Calculated properties

We ran PBE bands corrected to HSE06 with PBE electron-phonon scattering, in energy-diffusion and device equations on 3C-SiC (thickness 10 µm, doping 1e16 cm⁻³) and found that its electrical breakdown voltage is 472 V.